Relaxed structures from a DFT study of these cases:
- C on O's site with added H near the interface of amorphous SiO2 on amorphous InGaZnO4
- C on O's site near the interface of amorphous SiO2 on amorphous InGaZnO4

They can include metastable forms and reference structures, such as a clean host or a free molecule. Learned potentials proposed many of the starting structures, and made any amorphous part.

A periodic cell (CGa20HIn20O149Si35Zn20, charge +5), relaxed in r2SCAN:
246
Lattice="11 0 0 0 11 0 0 0 26.3236" pbc="T T T"
Si 9.214 10.104 0.186
O 7.547 10.037 0.277
O 6.576 1.881 0.386
O 4.463 10.286 0.376
Zn 0.41 5.711 0.505
O 4.482 3.694 0.649
O 1.491 7.394 0.556
Ga 6.129 0.162 0.734
O 9.743 0.567 0.686
Zn 8.573 2.149 0.702
O 1.865 2.393 0.728
O 1.674 10.316 0.695
In 5.351 5.749 0.92
O 9.521 5.913 1.087
O 6.696 7.377 1.224
O 9.905 9.016 1.187
In 0.686 0.916 1.635
Ga 0.765 8.725 1.806
Zn 2.795 3.702 1.899
In 8.668 7.495 2.024
O 0.974 4.764 2.207
O 8.95 3.193 2.255
Zn 4.324 9.675 2.359
O 6.027 10.991 2.537
O 4.332 5.577 2.699
O 2.408 8.656 2.757
Ga 10.542 3.751 2.906
O 3.32 0.21 3.113
O 10.722 7.559 3.134
O 0.427 10.375 3.14
O 6.028 3.042 3.179
O 0.397 2.157 3.341
Zn 3.434 7.148 3.36
O 3.304 3.096 3.639
In 4.864 1.434 3.72
Zn 7.823 2.651 3.683
Ga 5.442 4.63 3.834
Zn 0.649 6.001 3.802
O 4.893 8.429 3.762
O 8.073 8.626 3.811
O 7.021 5.72 4.034
Ga 2.104 10.154 3.969
Zn 7.25 10.424 3.952
Zn 6.461 7.521 4.282
O 8.477 0.891 4.39
O 10.191 4.706 4.543
In 10.607 0.725 4.697
O 2.312 6.326 4.761
In 9.906 8.359 4.895
Ga 2.512 2.377 5.083
O 5.731 0.001 5.242
O 1.769 0.739 5.372
O 2.596 9.207 5.503
O 7.318 3.263 5.641
O 4.824 4.867 5.585
Zn 4.665 9.242 5.556
In 8.184 5.243 5.697
O 4.303 2.172 5.852
O 10.742 9.949 5.853
Ga 3.042 5.127 5.98
O 0.177 7.087 6.122
Zn 10.848 3.847 6.222
O 1.893 3.689 6.328
Ga 1.908 7.68 6.287
O 10.235 2.005 6.354
O 8.626 7.347 6.447
O 5.914 7.847 6.35
In 8.092 1.415 6.452
Ga 5.61 3.518 6.743
Ga 4.906 0.727 6.846
O 8.13 10.329 6.982
Ga 7.399 8.634 7.134
O 3.116 6.515 7.223
In 1.981 10.626 7.177
O 9.51 4.919 7.372
O 4.274 10.101 7.374
O 6.209 1.782 7.63
O 6.731 4.951 7.613
Zn 5.204 6.409 7.555
Zn 9.925 9.909 7.636
Ga 10.195 6.76 7.675
O 4.186 4.021 8.046
O 1.656 8.692 7.986
O 2.966 1.244 8.196
Zn 10.543 1.778 8.352
O 8.61 2.23 8.437
Ga 2.597 3.041 8.389
O 0.255 10.998 8.5
Ga 8.138 4.082 8.602
O 0.588 6.079 8.786
O 9.786 8.268 8.788
O 0.785 3.198 8.902
O 6.929 8.773 8.925
In 2.329 7.162 9.224
In 5.022 9.46 9.242
Ga 6.972 1.446 9.436
O 4.464 7.221 9.369
Zn 5.033 3.871 9.84
Ga 0.116 4.64 9.829
Zn 1.026 9.745 9.818
O 5.485 0.431 9.902
O 6.879 3.331 9.967
O 9.225 4.737 10.05
O 3.223 9.791 10.184
O 3.296 2.959 10.293
In 8.433 8.353 10.32
In 3.396 0.876 10.371
O 7.079 6.741 10.735
O 8.173 0.902 10.795
Ga 5.269 6.792 10.981
O 1.482 8.15 10.983
O 1.316 0.158 11.148
O 1.145 5.109 11.317
O 4.776 5.093 11.404
Ga 8.341 5.636 11.414
O 10.248 2.791 11.674
In 8.103 2.754 11.763
Zn 2.808 4.087 11.778
O 9.519 6.956 11.876
O 4.932 8.389 11.93
Ga 0.397 1.409 11.963
O 7.998 9.225 12.161
O 5.868 2.318 12.331
In 2.895 9.278 12.285
In 0.603 6.992 12.445
Zn 8.074 0.119 12.538
O 3.853 0.361 12.488
O 7.598 4.58 12.718
O 1.709 2.471 12.791
Zn 0.397 3.924 12.815
Ga 6.274 9.119 12.896
Si 5.184 1.088 13.18
In 5.472 4.168 13.276
O 2.585 7.203 13.376
O 6.25 10.873 13.372
O 10.607 8.787 13.462
O 3.392 4.578 13.6
Zn 8.86 7.872 13.617
O 8.333 1.703 13.701
O 10.653 0.704 13.752
H 8.306 5.36 13.947
O 0.368 5.503 13.909
O 1.726 10.236 13.929
O 5.037 6.371 14.245
In 2.574 1.298 14.301
Si 3.362 6.078 14.258
O 6.94 8.111 14.317
Si 0.136 10.09 14.268
O 4.578 1.823 14.475
Si 9.651 1.854 14.611
O 10.086 3.439 14.588
O 8.867 5.894 14.581
Si 10.243 5.053 14.975
O 4.442 8.761 15.057
Si 5.637 7.614 15.168
C 6.573 4.006 15.383
O 10.345 9.998 15.682
O 3.055 5.962 15.835
O 1.744 1.913 16.023
O 9.656 1.416 16.139
O 7.297 4.045 16.234
O 10.675 5.41 16.426
Si 4.082 9.664 16.431
O 2.779 10.613 16.424
O 5.393 10.559 16.518
O 5.967 7.229 16.685
O 7.875 10.715 16.769
Si 9.471 10.902 16.752
O 4.357 3.836 16.95
Si 2.34 1.027 17.228
Si 3.371 5.121 17.214
Si 6.498 0.209 17.484
O 6.224 1.82 17.458
O 3.956 8.595 17.611
O 1.909 4.713 17.769
Si 4.873 2.614 17.942
Si 0.401 5.329 17.867
O 3.678 1.542 17.964
Si 5.021 7.446 18.042
O 4.207 6.069 18.238
O 10.032 10.613 18.21
O 1.276 0.841 18.391
O 0.466 6.852 18.401
O 10.429 4.388 18.709
O 6.373 10.615 18.979
Si 10.897 0.593 19.175
O 5.893 8.005 19.282
O 9.972 1.901 19.356
O 5.201 3.23 19.387
O 2.481 7.839 19.825
Si 10.209 3.381 19.944
Si 0.978 7.241 19.887
Si 5.813 9.496 20.013
O 4.245 9.722 20.346
O 2.983 4.099 20.466
O 0.043 8.343 20.601
O 0.239 10.956 20.588
Si 4.557 3.874 20.715
O 0.984 5.872 20.731
O 0.551 3.314 20.838
O 8.934 3.905 20.797
O 5.22 5.325 21.005
Si 3.232 8.658 21.01
Si 1.604 4.466 21.206
O 6.583 9.588 21.417
Si 0.543 9.641 21.451
O 2.108 9.471 21.829
O 3.984 7.562 21.943
O 4.766 2.912 21.993
Si 4.959 6.317 22.252
Si 8.642 3.874 22.38
O 7.302 3.056 22.7
O 6.392 6.916 22.654
O 5.92 0.766 22.846
O 1.83 4.604 22.789
O 10.763 9.791 22.832
Si 6.636 10.321 22.879
Si 5.88 2.358 23.019
O 8.824 8.039 22.954
O 9.962 3.266 23.079
O 8.501 5.365 23.066
O 8.222 10.603 23.128
Si 7.838 6.829 23.318
O 4.315 5.416 23.467
Si 9.339 9.499 23.468
Si 2.837 4.951 23.977
O 5.995 9.446 24.074
O 5.452 2.741 24.545
Si 10.429 3.306 24.619
O 0.585 2.189 24.816
O 2.304 6.243 24.814
O 2.827 3.598 24.884
O 7.636 6.876 24.946
O 2.773 9.002 25.123
O 9.604 9.568 25.061
O 2.858 0.832 25.185
O 10.8 4.798 25.192
Si 2.086 2.267 25.428
O 9.025 3.06 25.436
In 8.625 5.164 25.736
In 6.246 8.334 25.715
Si 2.708 7.495 25.753
Si 2.926 10.396 25.957
Si 5.73 3.161 26.07
O 6.694 4.491 26.206
O 4.274 7.26 26.252

A periodic cell (CGa20HIn20O149Si35Zn20, charge +5), relaxed in r2SCAN:
246
Lattice="11 0 0 0 11 0 0 0 26.3236" pbc="T T T"
Si 9.213 10.107 0.186
O 7.547 10.038 0.276
O 6.576 1.882 0.376
O 4.459 10.281 0.366
Zn 0.404 5.709 0.506
O 1.485 7.392 0.55
O 4.482 3.693 0.639
Ga 6.123 0.163 0.718
O 9.743 0.567 0.692
Zn 8.574 2.149 0.7
O 1.865 2.398 0.724
O 1.67 10.314 0.691
In 5.345 5.749 0.91
O 9.514 5.909 1.082
O 6.685 7.379 1.222
O 9.9 9.012 1.183
In 0.693 0.917 1.635
Ga 0.757 8.72 1.799
Zn 2.791 3.715 1.893
In 8.659 7.492 2.014
O 0.964 4.767 2.213
O 8.945 3.193 2.256
Zn 4.315 9.67 2.349
O 6.012 10.994 2.521
O 4.312 5.567 2.683
O 2.394 8.647 2.756
Ga 10.533 3.753 2.911
O 3.301 0.203 3.095
O 10.713 7.553 3.13
O 0.417 10.372 3.137
O 6.015 3.042 3.171
O 0.392 2.158 3.343
Zn 3.42 7.137 3.356
O 3.285 3.084 3.627
In 4.841 1.435 3.696
Zn 7.81 2.655 3.677
O 4.879 8.419 3.749
Ga 5.431 4.633 3.823
Zn 0.643 6 3.813
O 8.064 8.63 3.796
Zn 7.238 10.425 3.928
O 7.008 5.722 4.026
Ga 2.095 10.147 3.964
Zn 6.456 7.526 4.272
O 8.465 0.888 4.383
O 10.175 4.706 4.553
In 10.597 0.723 4.689
O 2.309 6.316 4.769
In 9.897 8.357 4.884
Ga 2.49 2.372 5.074
O 5.711 10.985 5.209
O 1.756 0.728 5.368
O 2.582 9.202 5.5
Zn 4.65 9.227 5.545
O 7.311 3.271 5.633
O 4.81 4.859 5.572
In 8.167 5.252 5.697
O 4.284 2.161 5.833
O 10.702 9.954 5.853
Ga 3.035 5.115 5.998
O 0.171 7.082 6.112
Zn 10.828 3.851 6.232
O 10.227 2.004 6.35
O 1.871 3.681 6.324
Ga 1.903 7.672 6.287
O 5.909 7.852 6.341
In 8.092 1.423 6.437
O 8.617 7.351 6.426
Ga 5.591 3.516 6.727
Ga 4.901 0.707 6.8
O 8.084 10.35 7.035
Ga 7.395 8.629 7.142
O 3.11 6.513 7.231
In 1.968 10.619 7.178
O 9.488 4.934 7.4
O 4.269 10.097 7.368
O 6.192 1.771 7.583
O 6.709 4.966 7.597
Zn 5.202 6.424 7.555
Zn 9.899 9.924 7.639
Ga 10.194 6.771 7.668
O 4.146 4.012 8.017
O 1.645 8.683 7.983
O 2.932 1.241 8.194
Zn 10.528 1.774 8.35
O 8.594 2.248 8.423
Ga 2.559 3.036 8.391
O 0.242 10.995 8.507
Ga 8.115 4.111 8.607
O 0.569 6.083 8.8
O 9.774 8.275 8.757
O 0.747 3.205 8.91
O 6.921 8.689 8.937
In 2.324 7.16 9.232
In 5.026 9.439 9.235
Ga 6.937 1.438 9.361
O 4.467 7.212 9.37
Zn 4.981 3.898 9.817
Ga 0.083 4.654 9.846
Zn 1.016 9.736 9.822
O 5.497 0.407 9.888
O 6.807 3.307 9.877
O 9.183 4.656 10.148
O 3.218 9.787 10.161
In 3.395 0.868 10.343
O 3.272 2.951 10.288
In 8.457 8.285 10.325
O 8.198 0.931 10.729
O 7.102 6.717 10.855
Ga 5.286 6.798 10.985
O 1.488 8.146 10.988
O 1.319 0.142 11.16
O 1.127 5.074 11.33
O 4.756 5.102 11.38
In 8.118 2.815 11.562
Ga 8.39 5.661 11.609
O 10.211 2.71 11.819
Zn 2.805 4.08 11.795
O 9.601 6.994 11.779
O 4.949 8.418 11.905
Ga 0.438 1.395 12.006
O 8.029 9.21 12.146
O 5.888 2.314 12.323
In 2.901 9.277 12.278
Zn 8.063 0.106 12.394
O 3.863 0.351 12.451
In 0.615 6.988 12.468
O 7.589 4.446 12.672
O 1.734 2.475 12.816
Zn 0.391 3.915 12.87
Ga 6.312 9.111 12.875
Si 5.184 1.081 13.133
In 5.534 4.208 13.239
O 6.298 10.899 13.316
O 2.61 7.21 13.356
O 10.605 8.844 13.465
O 3.448 4.581 13.6
Zn 8.904 7.831 13.734
O 10.672 0.765 13.821
O 0.416 5.502 13.924
O 1.732 10.271 13.939
O 8.315 1.551 14.001
Si 3.39 6.089 14.246
O 5.053 6.422 14.222
In 2.609 1.299 14.328
Si 0.146 10.113 14.299
O 6.929 8.205 14.352
O 4.622 1.755 14.479
O 8.916 6.074 14.495
H 7.584 1.34 14.605
O 10.03 3.493 14.594
Si 9.787 1.909 14.755
Si 10.162 5.196 14.93
O 4.417 8.794 15.062
Si 5.631 7.66 15.165
C 6.632 4.171 15.373
O 10.37 10.031 15.724
O 3.076 5.987 15.822
O 1.75 1.948 16.026
O 9.786 1.462 16.274
O 7.315 4.239 16.255
O 10.662 5.385 16.407
Si 4.087 9.691 16.437
O 2.797 10.659 16.426
O 5.423 10.559 16.527
O 5.95 7.26 16.68
O 7.904 10.826 16.749
Si 9.513 10.924 16.812
O 4.356 3.861 16.943
Si 2.339 1.063 17.238
Si 3.367 5.146 17.204
O 6.22 1.848 17.435
Si 6.507 0.24 17.495
O 3.95 8.63 17.622
O 1.907 4.734 17.752
Si 0.387 5.334 17.834
Si 4.873 2.647 17.934
O 3.674 1.577 17.979
Si 5.011 7.47 18.038
O 4.198 6.093 18.235
O 10.02 10.594 18.279
O 1.256 0.852 18.378
O 0.46 6.854 18.391
O 10.438 4.388 18.703
O 6.396 10.636 18.984
Si 10.903 0.602 19.21
O 5.896 8.024 19.273
O 9.971 1.903 19.387
O 5.218 3.25 19.379
O 2.484 7.853 19.813
Si 10.217 3.396 19.944
Si 0.981 7.251 19.87
Si 5.821 9.51 20.011
O 4.253 9.735 20.346
O 2.996 4.12 20.455
O 0.054 8.363 20.587
O 0.286 10.978 20.616
Si 4.568 3.886 20.708
O 0.993 5.891 20.731
O 0.564 3.328 20.833
O 8.945 3.93 20.798
O 5.241 5.329 21.007
Si 3.241 8.661 21.002
Si 1.615 4.484 21.194
O 6.592 9.593 21.414
Si 0.562 9.642 21.459
O 2.124 9.461 21.841
O 3.996 7.563 21.929
O 4.769 2.915 21.981
Si 4.969 6.321 22.25
Si 8.647 3.883 22.378
O 7.305 3.064 22.689
O 6.398 6.924 22.661
O 5.929 0.772 22.837
O 1.84 4.609 22.779
O 10.774 9.786 22.835
Si 6.645 10.327 22.875
Si 5.884 2.364 23.008
O 8.832 8.041 22.955
O 9.964 3.267 23.076
O 8.503 5.367 23.083
O 8.232 10.607 23.122
Si 7.844 6.836 23.324
O 4.321 5.422 23.466
Si 9.347 9.502 23.467
Si 2.841 4.953 23.971
O 6.003 9.458 24.073
O 5.454 2.745 24.534
Si 10.43 3.303 24.617
O 0.585 2.186 24.812
O 2.302 6.242 24.807
O 2.828 3.599 24.877
O 7.642 6.887 24.951
O 2.765 9.002 25.115
O 9.608 9.576 25.06
O 2.857 0.832 25.183
O 10.803 4.794 25.192
Si 2.086 2.268 25.424
O 9.025 3.057 25.433
In 8.625 5.162 25.725
Si 2.703 7.494 25.746
In 6.241 8.337 25.711
Si 2.921 10.395 25.95
Si 5.731 3.163 26.059
O 6.693 4.494 26.197
O 4.269 7.262 26.245

A periodic cell (CGa20HIn20O149Si35Zn20, charge +5), relaxed in r2SCAN:
246
Lattice="11 0 0 0 11 0 0 0 26.3236" pbc="T T T"
Si 9.223 10.114 0.177
O 7.555 10.05 0.254
O 6.577 1.891 0.401
O 4.464 10.29 0.369
Zn 0.398 5.717 0.51
O 1.479 7.4 0.556
Ga 6.133 0.166 0.728
O 9.749 0.575 0.689
Zn 8.577 2.154 0.706
O 1.855 2.402 0.726
O 4.476 3.705 0.656
O 1.675 10.322 0.698
In 5.346 5.764 0.922
O 9.508 5.924 1.083
O 6.683 7.398 1.228
O 9.901 9.021 1.182
In 0.692 0.921 1.642
Ga 0.758 8.729 1.808
Zn 2.79 3.717 1.892
In 8.659 7.507 2.02
O 0.966 4.771 2.209
O 8.959 3.186 2.265
Zn 4.32 9.679 2.356
O 6.022 10.991 2.529
O 4.325 5.583 2.697
O 2.401 8.659 2.757
Ga 10.546 3.75 2.919
O 3.311 0.213 3.106
O 10.714 7.563 3.135
O 0.421 10.377 3.139
O 6.024 3.047 3.174
O 0.412 2.162 3.359
Zn 3.427 7.152 3.362
O 3.299 3.101 3.627
In 4.856 1.44 3.708
Zn 7.817 2.653 3.683
Ga 5.438 4.636 3.829
Zn 0.639 6.006 3.808
O 4.888 8.431 3.758
O 8.069 8.633 3.807
Zn 7.241 10.426 3.948
O 7.016 5.724 4.031
Ga 2.1 10.155 3.97
Zn 6.46 7.527 4.281
O 8.469 0.891 4.389
O 10.185 4.705 4.552
In 10.597 0.721 4.696
O 2.307 6.324 4.758
In 9.898 8.355 4.899
Ga 2.486 2.374 5.055
O 5.72 0.006 5.229
O 1.763 0.73 5.367
O 2.592 9.204 5.503
O 7.305 3.265 5.641
O 4.818 4.875 5.579
Zn 4.663 9.245 5.551
In 8.178 5.242 5.694
O 4.287 2.176 5.833
O 10.737 9.947 5.853
Ga 3.031 5.112 5.973
O 0.176 7.084 6.122
Zn 10.833 3.842 6.237
O 1.874 3.679 6.309
Ga 1.906 7.676 6.287
O 5.917 7.858 6.344
O 10.223 1.996 6.355
O 8.619 7.341 6.435
In 8.08 1.415 6.45
Ga 5.596 3.517 6.731
Ga 4.885 0.732 6.825
O 8.117 10.331 6.992
Ga 7.404 8.627 7.148
O 3.102 6.499 7.218
In 1.967 10.62 7.172
O 9.49 4.917 7.377
O 4.274 10.104 7.371
Zn 5.195 6.416 7.521
O 6.191 1.773 7.618
O 6.707 4.949 7.623
Zn 9.919 9.914 7.635
Ga 10.197 6.744 7.674
O 4.154 4.013 8.016
O 1.67 8.686 7.997
O 2.957 1.237 8.186
Zn 10.524 1.769 8.354
O 8.593 2.241 8.432
Ga 2.572 3.034 8.375
O 0.252 10.992 8.511
Ga 8.116 4.092 8.619
O 0.573 6.051 8.796
O 9.792 8.265 8.752
O 0.765 3.192 8.885
O 6.94 8.748 8.944
In 2.321 7.124 9.216
In 5.034 9.478 9.231
O 4.468 7.261 9.315
Ga 6.953 1.447 9.416
Zn 5.009 3.877 9.797
Zn 1.051 9.731 9.816
O 5.479 0.439 9.933
Ga 0.098 4.613 9.86
O 6.834 3.303 9.962
O 9.2 4.717 10.076
O 3.248 9.804 10.213
O 3.283 2.96 10.278
In 8.484 8.32 10.32
In 3.388 0.885 10.364
O 8.167 0.904 10.766
O 7.104 6.754 10.82
Ga 5.292 6.833 10.905
O 1.514 8.131 10.976
O 1.333 0.153 11.148
O 1.169 5.093 11.314
O 4.734 5.152 11.313
Ga 8.393 5.657 11.504
O 10.307 2.816 11.607
In 8.169 2.754 11.699
Zn 2.83 4.089 11.785
O 9.599 6.979 11.769
Ga 0.43 1.437 11.919
O 4.95 8.393 11.916
O 8.06 9.2 12.157
In 2.915 9.226 12.282
In 0.62 6.978 12.444
Zn 8.141 0.082 12.495
O 3.804 0.423 12.542
O 5.716 2.393 12.493
O 7.602 4.497 12.634
O 1.746 2.483 12.783
Ga 6.345 9.067 12.848
Zn 0.416 3.928 12.862
In 5.588 4.391 13.143
Si 5.199 1.036 13.17
O 6.271 10.848 13.261
O 2.629 7.191 13.372
O 10.611 8.818 13.394
O 8.371 1.666 13.622
O 3.496 4.569 13.596
O 10.721 0.749 13.739
Zn 8.923 7.784 13.71
O 0.427 5.52 13.915
O 1.733 10.192 13.941
Si 0.12 10.095 14.227
In 2.487 1.208 14.252
Si 3.395 6.067 14.267
O 5.072 6.396 14.256
O 6.936 8.188 14.353
O 10.061 3.49 14.498
O 8.932 6.072 14.549
Si 9.661 1.908 14.557
O 4.654 1.443 14.694
Si 10.18 5.168 14.922
O 4.434 8.767 15.121
Si 5.662 7.64 15.192
O 6.635 4.047 15.312
H 5.001 0.883 15.443
O 10.305 10.018 15.628
O 3.083 5.956 15.841
O 1.858 1.953 15.992
O 9.644 1.45 16.084
C 7.468 4.205 16.068
O 10.722 5.299 16.39
Si 4.076 9.672 16.475
O 2.763 10.607 16.479
O 5.357 10.674 16.492
O 5.995 7.254 16.71
Si 9.466 10.941 16.705
O 7.866 10.747 16.77
O 4.358 3.843 17
Si 2.368 1.065 17.235
Si 3.378 5.131 17.234
Si 6.509 0.239 17.51
O 6.249 1.853 17.474
O 4.041 8.655 17.692
O 1.924 4.724 17.795
Si 0.395 5.305 17.837
O 3.724 1.53 17.974
Si 4.892 2.641 17.981
Si 5.066 7.447 18.074
O 4.216 6.094 18.247
O 10.062 10.66 18.151
O 1.258 0.977 18.362
O 0.448 6.835 18.374
O 10.435 4.382 18.717
O 6.337 10.594 18.967
Si 10.898 0.633 19.148
O 5.929 7.985 19.331
O 9.938 1.903 19.393
O 5.223 3.216 19.436
O 2.46 7.843 19.805
Si 0.958 7.232 19.857
Si 10.198 3.393 19.956
Si 5.81 9.483 20.037
O 4.243 9.7 20.371
O 2.98 4.095 20.462
O 0.287 10.94 20.52
O 0.02 8.334 20.573
Si 4.548 3.873 20.743
O 0.982 5.876 20.723
O 8.924 3.931 20.805
O 0.541 3.317 20.852
O 5.217 5.321 21.025
Si 3.208 8.638 21.008
Si 1.599 4.471 21.2
Si 0.527 9.633 21.414
O 6.594 9.619 21.426
O 2.082 9.445 21.828
O 3.953 7.54 21.942
O 4.735 2.92 22.029
Si 4.952 6.318 22.265
Si 8.627 3.891 22.385
O 7.283 3.072 22.698
O 6.38 6.938 22.653
O 1.84 4.617 22.782
O 10.723 9.831 22.775
O 5.904 0.78 22.858
Si 6.619 10.336 22.898
Si 5.867 2.37 23.037
O 8.813 8.056 22.963
O 9.945 3.277 23.083
O 8.483 5.379 23.082
O 8.198 10.619 23.172
Si 7.824 6.847 23.325
O 4.321 5.423 23.49
Si 9.332 9.519 23.468
Si 2.834 4.959 23.981
O 5.96 9.452 24.073
O 5.451 2.749 24.564
Si 10.419 3.314 24.621
O 0.577 2.197 24.811
O 2.294 6.25 24.813
O 2.82 3.604 24.886
O 7.617 6.893 24.951
O 2.763 9.009 25.121
O 9.642 9.588 25.053
O 2.85 0.839 25.185
O 10.793 4.806 25.192
Si 2.076 2.273 25.427
O 9.016 3.069 25.44
In 8.617 5.176 25.73
In 6.225 8.349 25.719
Si 2.696 7.502 25.753
Si 2.923 10.402 25.955
Si 5.73 3.171 26.087
O 6.692 4.502 26.221
O 4.262 7.268 26.254

A periodic cell (CGa20HIn20O149Si35Zn20, charge +5), relaxed in r2SCAN:
246
Lattice="11 0 0 0 11 0 0 0 26.3236" pbc="T T T"
Si 9.284 10.184 0.096
O 7.612 10.135 0.183
Zn 0.496 5.852 0.405
O 4.518 10.413 0.409
O 6.626 1.96 0.49
O 1.596 7.522 0.545
O 9.809 0.657 0.582
Zn 8.641 2.217 0.623
O 4.532 3.812 0.714
O 1.768 10.421 0.673
Ga 6.189 0.216 0.764
O 2.035 2.485 0.763
In 5.381 5.874 0.968
O 9.622 6.035 1.041
O 6.776 7.469 1.118
O 9.979 9.125 1.123
In 0.732 1.011 1.527
Ga 0.887 8.858 1.82
In 8.738 7.599 1.941
Zn 2.843 3.814 2.03
O 8.924 3.394 2.114
O 0.99 4.834 2.078
Zn 4.396 9.791 2.497
O 6.109 10.911 2.561
O 4.354 5.725 2.749
Ga 10.542 3.846 2.804
O 2.608 8.821 2.755
O 10.847 7.691 3.106
O 0.567 10.457 3.068
O 0.365 2.227 3.189
O 5.826 3.026 3.21
O 3.483 0.375 3.46
Zn 7.747 2.798 3.467
Zn 0.728 6.064 3.612
Zn 3.551 7.322 3.562
O 8.122 8.536 3.724
Zn 7.57 10.374 3.783
Ga 5.439 4.695 3.855
O 2.93 3.654 4.002
O 6.998 5.757 4.011
O 8.509 1.056 4.069
In 5.245 1.247 4.093
O 4.975 8.586 4.097
Ga 2.167 10.218 4.062
In 10.568 0.786 4.522
O 10.251 4.767 4.458
Zn 6.557 7.567 4.516
O 2.248 6.439 4.735
In 9.887 8.211 4.916
Ga 2.546 2.248 5.094
O 1.614 0.711 5.393
O 6.431 10.977 5.37
O 7.251 3.247 5.479
Ga 2.915 4.943 5.605
O 4.799 4.944 5.604
In 8.188 5.182 5.64
O 2.303 9.175 5.595
O 10.031 10.095 5.641
Zn 5.143 9.497 5.839
O 4.262 2.009 5.876
Zn 10.872 3.773 6.082
In 7.955 1.365 6.226
O 10.091 1.977 6.217
O 0.117 7.171 6.303
O 8.585 7.21 6.336
O 1.854 3.582 6.42
Ga 1.885 7.586 6.429
O 6.044 7.87 6.619
Ga 5.625 3.594 6.727
O 2.92 6.22 7.197
In 2.006 10.537 7.213
O 9.55 4.721 7.284
Zn 4.87 6.508 7.343
O 4.206 10.254 7.36
O 6.192 1.834 7.501
O 6.824 4.906 7.497
Zn 9.927 10.153 7.513
Ga 4.509 1.077 7.589
Ga 10.062 6.53 7.681
Ga 7.476 8.167 7.794
O 4.242 3.887 8.027
O 8.159 9.934 8.038
Zn 10.516 1.778 8.176
O 1.684 8.6 8.203
O 2.778 1.339 8.257
O 8.547 2.083 8.342
O 0.34 0.022 8.366
Ga 2.504 3.192 8.35
Ga 8.113 3.939 8.469
O 0.688 3.147 8.896
O 8.787 7.252 8.906
O 0.411 6.07 8.957
O 4.323 7.58 9.046
Ga 6.799 1.472 9.276
In 2.338 6.874 9.371
In 4.651 9.611 9.424
O 5.078 0.673 9.55
O 6.562 8.601 9.568
O 6.7 3.3 9.774
Ga 10.957 4.522 9.825
Zn 4.964 4.212 9.873
Zn 0.916 9.498 9.896
O 9.072 4.545 10.027
In 8.201 9.787 10.248
O 3.195 3.157 10.277
Ga 8.306 6.268 10.421
Ga 5.237 7.074 10.643
O 2.83 10.087 10.576
In 3.015 1.152 10.659
O 3.804 5.749 10.668
O 6.571 5.876 10.742
O 10.238 10.174 10.656
O 7.685 0.779 10.758
O 1.44 7.88 11.126
O 0.851 4.773 11.447
In 7.827 2.869 11.488
O 9.769 2.364 11.643
Ga 10.551 0.658 11.692
Zn 2.793 4.433 11.661
O 4.787 8.503 11.818
O 1.247 1.314 11.891
O 9.241 6.762 11.863
O 7.578 9.418 12.244
O 6.028 2.693 12.403
In 0.295 6.67 12.453
Zn 0.031 3.455 12.64
In 2.769 8.841 12.552
O 3.708 1.233 12.723
Zn 8.005 0.181 13.106
Zn 8.553 8.017 13.145
Ga 5.824 9.344 13.156
Si 5.198 1.601 13.252
O 9.934 10.829 13.316
O 6.067 0.213 13.376
O 2.359 6.899 13.497
O 3.297 4.462 13.584
O 10.441 8.189 13.688
O 10.654 5.073 13.76
O 1.358 10.036 13.798
In 1.929 1.133 13.972
H 3.804 3.747 14.036
O 0.062 2.236 14.13
Si 10.786 9.686 14.156
Si 3.372 5.971 14.33
O 4.915 6.486 14.259
O 6.855 8.254 14.331
O 4.195 9.393 14.31
O 8.352 1.773 14.377
O 7.272 4.551 14.436
O 4.967 2.305 14.705
C 7.52 5.689 14.897
Si 9.8 2.161 15.102
Si 6.199 6.998 15.097
Si 10.083 5.056 15.241
O 8.71 6.071 15.237
In 6.809 2.736 15.359
O 2.233 2.122 15.739
O 9.447 3.64 15.706
O 10.243 9.764 15.688
O 3.064 5.746 15.873
Si 4.127 9.806 15.904
O 2.836 10.722 16.193
O 0.101 5.611 16.303
O 5.503 10.603 16.289
O 10.061 1.233 16.361
O 6.111 7.11 16.689
Si 9.616 10.745 16.813
O 7.984 10.783 16.838
O 4.031 8.555 16.921
Si 2.523 1.142 16.975
O 4.527 3.943 17.154
O 6.343 1.923 17.298
Si 3.427 5.159 17.331
Si 6.528 0.199 17.372
Si 4.999 7.595 17.801
O 3.833 1.512 17.882
Si 0.505 5.395 17.855
O 1.346 0.99 18.045
Si 4.945 2.638 18.027
O 2.001 4.737 17.954
O 4.171 6.279 18.228
O 10.216 10.478 18.269
O 0.47 6.902 18.424
O 10.456 4.411 18.574
O 6.241 10.863 18.902
Si 0.133 0.601 19.031
O 5.751 8.308 19.041
O 10.174 1.877 19.304
O 5.339 3.063 19.512
O 2.489 8.058 19.697
Si 10.32 3.391 19.836
Si 1.035 7.354 19.861
Si 5.719 9.701 19.926
O 4.177 9.923 20.338
O 0.697 10.992 20.398
O 3.129 4.126 20.465
O 0.075 8.417 20.602
O 0.661 3.453 20.73
O 9.02 3.824 20.706
O 1.204 6.005 20.723
Si 4.684 3.864 20.774
O 5.386 5.311 20.963
Si 3.262 8.74 20.954
Si 1.736 4.556 21.164
O 6.55 9.75 21.299
Si 0.649 9.726 21.392
O 4.118 7.598 21.715
O 2.147 9.386 21.924
O 4.835 2.992 22.111
Si 5.082 6.382 22.143
Si 8.743 3.898 22.296
O 6.507 7.01 22.531
O 7.404 3.092 22.692
O 10.736 10.053 22.656
O 1.929 4.651 22.758
Si 6.629 10.378 22.82
O 5.95 0.838 22.918
O 8.603 5.433 22.85
O 8.942 8.107 22.88
O 10.072 3.331 23.027
Si 5.983 2.43 23.098
O 8.21 10.64 23.07
Si 7.957 6.874 23.197
O 4.388 5.56 23.387
Si 9.39 9.596 23.371
Si 2.927 5.073 23.937
O 5.989 9.434 23.958
O 5.595 2.844 24.625
Si 10.511 3.431 24.576
O 2.37 6.371 24.76
O 7.721 6.886 24.823
O 0.689 2.355 24.872
O 2.944 3.743 24.886
O 9.689 9.661 24.963
O 10.834 4.943 25.115
O 2.873 9.126 25.1
O 2.944 0.957 25.171
O 9.094 3.167 25.375
Si 2.211 2.411 25.453
In 6.329 8.371 25.61
Si 2.796 7.613 25.718
In 8.669 5.239 25.755
Si 3.026 10.517 25.943
Si 5.798 3.257 26.17
O 4.359 7.34 26.189
O 6.765 4.58 26.319
